Calculated properties

* GaN:Ca (P63mc, [Ca] = 2.7×10²¹ cm⁻³, 6.25% of Ga sites), neutral dopants in a periodic supercell, undoped r2SCAN lattice parameters, without SOC: HSE06 on r2SCAN geometries (remark: not checked against measurements; the valence band edge is ill-defined) calculated mean energy of the second-lowest minority-spin impurity band in the gap (above the valence band edge) 0.90 eV, calculated bottom of the second-lowest minority-spin impurity band in the gap (above the valence band edge) 0.82 eV, calculated top of the second-lowest minority-spin impurity band in the gap (above the valence band edge) 0.93 eV, filling of the second-lowest minority-spin impurity band in the gap 8 %, share on Ca of the second-lowest minority-spin impurity band in the gap 12 %, share on Ca's neighbors of the second-lowest minority-spin impurity band in the gap 72 %